{"compound": "Na3Ni3AsO8", "space_group": "P-1, No. 2", "method": "HSE06 hybrid DFT", "sizes of the largest moments within atomic spheres (Ni) [μB]": 1.69, "sizes of the largest moments within atomic spheres (O) [μB]": 0.12}
{"compound": "K4PdPtAs2", "space_group": "C2/m", "method": "HSE06 hybrid DFT", "sizes of the largest moments within atomic spheres (Pt) [μB]": 0.23, "sizes of the largest moments within atomic spheres (As) [μB]": 0.12}